Computed values

SiGe (P$\bar{6}$m2, no. 187) by PBEsol → wavenumber of the lowest-lying optical phonon at the Brillouin zone centre (negative if imaginary) 66.98 cm⁻¹, phonon thermal conductivity κ$_{ph}$ in the plane normal to c at 300 K 79.86 W m-1 K-1, mean κ$_{lat}$ of the monoisotopic crystal at T = 300 K 85.76 W m-1 K-1
H$_2$Sb$_2$ZrO$_6$ (P$\bar{3}$m1, no. 164) by LDA (remark: doubtful: it relaxed to a cell whose proportions differ from the given one's by over 8%) → electron band mass 0.61 m₀
ZnAl$_2$Se$_4$ (zinc aluminum selenide) (P$\bar{4}$2m, no. 111) by PET-OMAD-S (machine-learned potential) → directionally averaged lattice thermal conductivity κ$_L$ at 300 K 9.415 W m-1 K-1, phonon thermal conductivity κ$_{ph}$ in the plane normal to c at 300 K 10.36 W m-1 K-1, c-axis component of the lattice thermal conductivity tensor at 300 K 7.526 W m-1 K-1, mean κ$_{lat}$ of the monoisotopic crystal at T = 300 K 9.861 W m-1 K-1
IrPdZnGa (F-43m) by HSE06 → calculated electronic band gap 0.00 eV
MgVAsO2F8 (Cm) by HSE06+D3(BJ) → calculated electronic band gap 4.12 eV
Cu$_3$Au$_3$Ti$_2$ZrHf$_3$ (Cmm2, no. 35) by PBEsol (remark: doubtful: it relaxed to a cell whose proportions differ from the given one's by over 8%) → longitudinal sound speed in the polycrystalline material 4.357 km s⁻¹, shear sound speed (polycrystalline) 2.294 km s⁻¹, Debye temperature from elastic wave velocities 297.7 K
Au3AgCu2 (P4/mmm) by r2SCAN (remark: without LO-TO splitting) → highest phonon wavenumber at q = 0 (without LO–TO splitting) 190 cm⁻¹
Mg2AlIn3O8 (R-3m) by r2SCAN+D3(BJ) → electron band mass 0.30 m₀
In$_3$LuO$_4$F$_4$ (P1, no. 1) by PBEsol (remark: doubtful) → orientationally averaged effective hole mass (harmonic average) 1.643 m₀
ZnMgNaBO$_3$Br$_2$ (R3, no. 146) by PBEsol (remark: without LO-TO splitting) → highest phonon wavenumber at q = 0 (without LO–TO splitting) 1269 cm⁻¹
3R-MoS$_2$ (R3m, no. 160), at a pressure of 1 GPa by rev-vdW-DF2 → relative change in volume ΔV/V$_0$ -2.210 %
ZrTiZn intermetallic (I4mm, no. 107) by r2SCAN+SOC → D(E) averaged from about 0.2 eV below to about 0.2 eV above E$_F$ 0.935 states/eV per atom, ⟨v$_F$⟩ 2.950 10⁵ m/s